crystal & symmetry & case & theory & result \\
\hline
hexagonal Mg2InAlO5 & P63/mmc, No. 194 & - & MACE-MPA-0 (machine-learned potential) & lowest Γ-point phonon frequency excluding acoustic modes (imaginary reported as negative) 45.02 cm⁻¹ \\
InAlP2 & P3m1 & - & PBE & lowest Γ-point phonon frequency excluding acoustic modes (imaginary reported as negative) 47.22 cm⁻¹; average high-frequency dielectric constant 9.293 \\
trigonal InGaAlSb3 & P3m1, No. 156 & - & PBEsol & lowest Γ-point phonon frequency excluding acoustic modes (imaginary reported as negative) 33.39 cm⁻¹ \\
trigonal Ga3AlN4 & P3m1, No. 156 & [0001] axis strained uniaxially by -1.5% & PBE & lowest Γ-point phonon frequency excluding acoustic modes (imaginary reported as negative) 109.4 cm⁻¹; average high-frequency dielectric constant 5.494; polarization-averaged long-wavelength refractive index 2.344; linear birefringence (e-ray index minus o-ray index) 0.021 \\